Calculated properties

With HISS, we obtain for a Si dangling bond (backed by three Si, a model of the Pb1 centre) with added CH3 near the interface of Si(001) surface covered with Si₄O₅N₂ (1.1 Å into the Si from interface 2) (remark: one site in one model; the site was built around H, so may be tight; a lower structure may be missing; its depth differs with its charge; not checked against measurements) an E_b (positive if bound) relative to an isolated CH₃ radical at fixed charge 0 of 1.70 eV, a binding energy (positive if bound) relative to a free CH₃ radical, Fermi level at the VBM of Si of 1.48 eV, an E_b (>0 bound, free CH₃ radical reference) at midgap E_F of Si of 1.70 eV and an energy released on binding a free CH₃ radical, Fermi level at the conduction band minimum of Si of 1.70 eV. Calculations on a Ga atom (neighbours O at 1.80, 1.88 and 2.01 Å; H at 1.57 Å; nearest metal In at 3.18 Å; 1.57 Å from the defect) at an O vacancy holding one H (charge -1; as H on metal; the missing O was bonded to 1 In, 1 Ga and 2 Zn; nearest metals Ga at 1.8 Å, Zn at 2.1 Å, In at 2.4 Å, Zn at 2.7 Å and Ga at 3.2 Å) in non-crystalline In–Ga–Zn oxide with [In]:[Ga]:[Zn] = 3:2:1 with HSE06 ΔSCF on r²SCAN geometries (remark: not checked against measurements; a learned potential made the glass; it may ionize in a larger cell; metals trap two of the electrons, and in HSE06 such forms are almost never as stable as charge +1; without the cell's charged background, about 0.2 eV higher per unit of positive charge) yield a ΔE_B(Ga 2p) with respect to the pristine-film Ga average of 0.31 eV. Calculations on BaSnO₃ in Pm3̄m (cubic perovskite structure, in tension along [100], other stresses relaxed) with r²SCAN (remark: past the first instability in r2SCAN) yield a volume change at 22.5% tensile strain of 13.9 %, a volume change at 25% tensile strain of 15.7 %, a volume change at 27.5% tensile strain of 17.4 % and a volume change at 30% tensile strain of 19.3 %. With r²SCAN+rVV10, we obtain for the band of the rock of CH3 bonded to Mo and Si (the 2nd highest in wavenumber of 3 such; 2 modes per cell) at the reacting site after the step SiHMe3 → SiMe3* + H* on bare (110)-oriented Mo (1.1 nm² cell) (remark: the product may have lower forms) a contribution of the assigned motion to the band of 74 %. With r²SCAN, we obtain for the N-As pair (N_O–As_Ge) in rutile GeO₂ in P4₂/mnm (charge 0, Cs symmetry, local vibrational mode: the only one) a proportion of the vibrational mode's kinetic energy localised on the nitrogen of the defect of 0.83, a kinetic energy fraction of the mode localized on an O atom near the defect of 0.09 and an angle of the mode eigenvector to the crystallographic c axis at the defect's nitrogen atom of 85 degrees. With r²SCAN with HSE06 band edges, we obtain for Bi on the Ga site in ordered Ga₀.₂₅Al₀.₇₅P in P4̄3m (an ordered alloy) a ZPL for capture of a valence-band hole (initial charge state 0) of 1.18 eV, a Franck–Condon relaxation energy on hole trapping by the 0 charge state of 0.12 eV and a FWHM at 300 K of the luminescence from hole capture by a centre of charge 0 of 0.19 eV. With rev-vdW-DF2, we obtain for the reaction Ir(cod)(Cp)* → Ir(cyclo[CCH2CH2CHCHCH2CH2CH])(Cp)* + H* on Ir(111) precovered with 1.2 (Cp) per nm² (1.61 nm² cell, cod: 1,5-cyclooctadiene) (remark: this method missed its lab check on clean surfaces' barriers; any barrier to entering the layer is left out) an apparent activation barrier, referenced to the gas-phase reactant of -0.36 eV. With r²SCAN, we obtain for Al:HfO₂ in the antipolar Pbca phase, 12.5 cation% Al, with compensating V_O on 3.12% of O sites (clamped to the polar phase's (111) plane at +2% biaxial strain, in its own lowest orientation, one quasi-random Hf28Al4O62 cell) (remark: not checked against measurements; the monoclinic phase is strongly distorted) an energy with respect to the monoclinic-phase film of 54.2 meV per formula unit. With r²SCAN+rVV10//rev-vdW-DF2, we obtain for CH₃CH₂OH(ads) → CH₂CH₂OH(ads) + H(ads) on Rh(111) at a PF₃ precoverage of 3.0 nm⁻² (1.01 nm² cell) (remark: the same calculation in rev-vdW-DF2 missed its lab check on clean surfaces' barriers; any barrier to entering the layer is left out; the slab's lower magnetic state isn't used) an apparent activation barrier, referenced to the gas-phase reactant of -0.48 eV. Calculations on a free-standing 1.36 nm diameter [010] nanowire of PdSi in Pnma (34 atoms per repeat, as Pd17Si17) with RPBE on rescaled r²SCAN geometries (remark: this method missed its lab check on elements' work functions) yield a WF of 4.64 eV. With r²SCAN, we obtain for Zn at the (21-31) twin boundary in hcp Ru (most stable site, one solute atom per 0.93 nm²) a nearest Ru neighbor distance of the Zn solute of 2.60 Å, a net Bader charge of the Zn solute of 0.29 e and an atomic volume of the Zn solute (Voronoi) of 15.2 Å³. Calculations on an O atom (bonded to 2 In and 2 Ga; to 1 In and 2 Ga without the defect; 2.85 Å from the defect) at an O vacancy (charge +2; the missing O was bonded to 4 In; nearest metals In at 2.1 Å, In at 2.2 Å, In at 2.4 Å, In at 2.7 Å and In at 3.2 Å) in amorphous indium-gallium oxide (2:1 In:Ga) with r²SCAN (remark: not checked against measurements; a learned potential made the glass; without the cell's charged background, about 0.2 eV higher per unit of positive charge; with the core hole its sign may differ) yield an O 1s binding energy shift in the initial-state approximation, relative to the O mean in the pristine film of 0.51 eV and an initial-state O 1s core-level shift (CLS) from the same atom's binding energy in the pristine structure of 0.58 eV.